Q: What does r²SCAN give for the (110) surface of YPtSb (space group F-43m) (11.5 Å film)?
A: The average nearest-neighbor distance is 2.772 Å, the distance between the top and bottom atomic planes of the slab is 9.580 Å and the shortest interatomic distance is 2.679 Å.

Task: estimate the PBEsol result for a (001) film of FeCo2 (about 8 Å thick ({0001} on the underlying hexagonal axes), with Mn for the outermost Fe).
Answer: average nearest-neighbor distance 2.394 Å, distance between the outermost atomic planes 6.603 Å and distance from a substituted site to the nearest host atom in the film 2.498 Å

Q: What does r²SCAN give for the (110) chalcopyrite cadmium tin arsenide surface (space group I-42d) (t_film = 6.5 Å)?
A: The average nearest-neighbor distance is 2.598 Å, the distance between the top and bottom atomic planes of the slab is 5.052 Å and the shortest interatomic distance is 2.524 Å.

Task: estimate the PBEsol result for the (11-20) MgZnSe2 surface (space group P3m1) (t_film = 4.1 Å).
Answer: average nearest-neighbor distance 2.405 Å, distance between the top and bottom atomic planes of the slab 2.573 Å and shortest interatomic distance 2.373 Å

Q: What does PBE give for the (111) alpha′-Ag3In surface (t_film = 12.2 Å)?
A: The average nearest-neighbor distance is 2.973 Å, the distance between the top and bottom atomic planes of the slab is 10.29 Å and the shortest interatomic distance is 2.960 Å.

Q: What does PBE give for the (001) B1 silicon carbide surface (t_film = 8.1 Å)?
A: The average nearest-neighbor distance is 2.022 Å, the distance between the top and bottom atomic planes of the slab is 6.189 Å and the shortest interatomic distance is 2.017 Å.

Task: estimate the r²SCAN result for the (11-20) InGaNAs surface (space group R3m) (t_film = 3.6 Å).
Answer: average nearest-neighbor distance 2.085 Å, distance between the top and bottom atomic planes of the slab 2.994 Å and shortest interatomic distance 1.868 Å

Q: What does PBE give for the (010) TiTaSi4 surface (space group Amm2) (t_film = 5.3 Å)?
A: The average nearest-neighbor distance is 2.496 Å, the distance between the top and bottom atomic planes of the slab is 3.836 Å and the shortest interatomic distance is 2.377 Å.

Q: What does PBEsol give for the (100) TaWMo surface (space group I4mm) (t_film = 9.5 Å)?
A: The average nearest-neighbor distance is 2.649 Å, the distance between the top and bottom atomic planes of the slab is 7.991 Å and the shortest interatomic distance is 2.523 Å.

Task: estimate the PBE result for the (001) TiTa2Si6 surface (space group C222) (t_film = 6.6 Å).
Answer: average nearest-neighbor distance 2.584 Å, distance between the top and bottom atomic planes of the slab 4.473 Å and shortest interatomic distance 2.554 Å

Task: estimate the PBEsol result for the (100) NbNiAl2 surface (space group I-4m2) (t_film = 3.8 Å).
Answer: average nearest-neighbor distance 2.513 Å, distance between the top and bottom atomic planes of the slab 2.738 Å and shortest interatomic distance 2.462 Å

Q: What does rev-vdW-DF2 give for a sheet of SnPtSe4 (space group C2/m) (1 layer)?
A: The average nearest-neighbor distance is 2.566 Å, the distance between the outermost atomic planes is 3.040 Å, the lattice parameter along the a axis is 3.784 Å and the unit cell dimension b is 6.540 Å.

Q: What does PBE give for the (010) surface of TiCuAl4 (space group Amm2) (5.9 Å film)?
A: The average nearest-neighbor distance is 2.675 Å, the distance between the top and bottom atomic planes of the slab is 4.227 Å and the shortest interatomic distance is 2.556 Å.

Task: estimate the PBEsol result for the (110) TiNbSi4 surface (space group F222) (t_film = 4.1 Å).
Answer: average nearest-neighbor distance 2.485 Å, distance between the top and bottom atomic planes of the slab 2.272 Å and shortest interatomic distance 2.450 Å

Q: What does PBE give for the (110) surface of WGeSi (space group I4mm) (4.6 Å film)?
A: The average nearest-neighbor distance is 2.539 Å, the distance between the top and bottom atomic planes of the slab is 3.044 Å and the shortest interatomic distance is 2.485 Å.

Task: estimate the PBE+D3(BJ) result for a sheet of InGaSSe (space group R3m) (2 layers).
Answer: average nearest-neighbor distance 2.513 Å, distance between the outermost atomic planes 13.12 Å and average spacing between neighboring layers 8.073 Å

Q: What does PBEsol give for the (11-20) surface of Ti (space group P6/mmm) (6.8 Å film)?
A: The average nearest-neighbor distance is 2.624 Å, the distance between the top and bottom atomic planes of the slab is 4.372 Å and the shortest interatomic distance is 2.536 Å.

Q: What does rev-vdW-DF2 give for a 2D form of boron nitride (space group P-6m2) (4 ML)?
A: The average nearest-neighbor distance is 1.450 Å, the distance between the outermost atomic planes is 9.844 Å and the average spacing between neighboring layers is 3.281 Å.

Task: estimate the r²SCAN result for the (11-20) MoSiC2 surface (space group P3m1) (t_film = 4.6 Å).
Answer: average nearest-neighbor distance 1.860 Å, distance between the top and bottom atomic planes of the slab 3.306 Å and shortest interatomic distance 1.801 Å

Q: What does PBE give for the (001) surface of ReSTe (space group F-43m) (15.2 Å film)?
A: The average nearest-neighbor distance is 2.487 Å, the distance between the top and bottom atomic planes of the slab is 13.42 Å and the shortest interatomic distance is 2.286 Å.

Q: What does PBE give for the (11-20) InAlPSb surface (space group P3m1) (t_film = 6.5 Å)?
A: The average nearest-neighbor distance is 2.483 Å, the distance between the top and bottom atomic planes of the slab is 4.946 Å and the shortest interatomic distance is 2.319 Å.

Q: What does LDA give for the (11-20) surface of Ga3NAs2 (space group P3m1) (3.7 Å film)?
A: The average nearest-neighbor distance is 2.110 Å, the distance between the top and bottom atomic planes of the slab is 2.780 Å and the shortest interatomic distance is 1.853 Å.

Task: estimate the PBEsol result for the (010) zirconium diphosphide surface (space group Pnma) (t_film = 5.2 Å).
Answer: average nearest-neighbor distance 2.338 Å, distance between the top and bottom atomic planes of the slab 3.878 Å and shortest interatomic distance 2.192 Å

Task: estimate the PBE result for the (010) surface of AlTaN2O (space group Cc) (9.2 Å film).
Answer: average nearest-neighbor distance 1.812 Å, distance between the top and bottom atomic planes of the slab 7.660 Å and shortest interatomic distance 1.733 Å

Q: What does PBE give for the (010) PtNiGeSi surface (space group P21/m) (t_film = 7.2 Å)?
A: The average nearest-neighbor distance is 2.332 Å, the distance between the top and bottom atomic planes of the slab is 5.734 Å and the shortest interatomic distance is 2.262 Å.

Task: estimate the PBE+D3(BJ) result for a 2D form of BiTaS2Se2 (space group Cm) (layer count 1).
Answer: average nearest-neighbor distance 2.552 Å, distance between the outermost atomic planes 3.578 Å, lattice parameter along the a axis 3.529 Å and unit cell dimension b 6.670 Å

Task: estimate the PBEsol result for the (110) CoNiSi4 surface (space group I41/amd) (t_film = 3.8 Å).
Answer: average nearest-neighbor distance 2.282 Å, distance between the top and bottom atomic planes of the slab 2.069 Å and shortest interatomic distance 2.269 Å

Q: What does PBEsol give for the (100) ReCoB surface (space group Pnma) (t_film = 11.1 Å)?
A: The average nearest-neighbor distance is 2.128 Å, the distance between the top and bottom atomic planes of the slab is 10.46 Å and the shortest interatomic distance is 1.974 Å.

Q: What does PBEsol give for the (110) Li2AgPb surface (space group F-43m) (t_film = 9.4 Å)?
A: The average nearest-neighbor distance is 2.761 Å, the distance between the top and bottom atomic planes of the slab is 7.767 Å and the shortest interatomic distance is 2.712 Å.

Q: What does LDA give for the (11-20) surface of ScNbCo2Sb2 (space group R3m) (4.2 Å film)?
A: The average nearest-neighbor distance is 2.329 Å, the distance between the top and bottom atomic planes of the slab is 2.608 Å and the shortest interatomic distance is 2.185 Å.

Q: What does PBE+D3(BJ) give for a sheet of β-InSe (space group P63/mmc) (1 layer)?
A: The average nearest-neighbor distance is 2.656 Å, the distance between the outermost atomic planes is 5.385 Å and the lattice parameter along the a axis is 4.013 Å.

Task: estimate the PBE result for a (001) surface slab of FeCoNi (thickness: approx. 12 Å, indexing: ordered cell, substitution: Pd for outermost Fe).
Answer: average nearest-neighbor distance 2.444 Å, distance between the outermost atomic planes 10.94 Å and distance from a substituted site to the nearest host atom in the film 2.535 Å